{"compound": "PtSi", "space_group": "Pnma", "system": "randomly placed Si vacancies, 6.0 per 100 lattice sites, or 12% of the Si sites", "method": "GGA-PBEsol", "remark": "the perfect host distorts too; a cell changed shape, which a film might not allow", "minimum interatomic distance r_min for Si-Si pairs [Å]": 2.62, "d_min(Si–Pt) [Å]": 2.28, "minimum interatomic distance r_min for Pt-Pt pairs [Å]": 2.59}
{"compound": "Ni₂Si", "space_group": "Pnma, No. 62", "system": "disorder due to antisite defects, degree of long-range order η = 0.51, 1 for perfect order, 0 for a random alloy", "method": "GGA-PBEsol", "remark": "the lattice partly rebuilt itself on relaxing; a cell changed shape, which a film might not allow", "minimum interatomic distance r_min for Si-Si pairs [Å]": 2.39, "d_min(Si–Ni) [Å]": 2.22, "minimum interatomic distance r_min for Ni-Ni pairs [Å]": 2.35}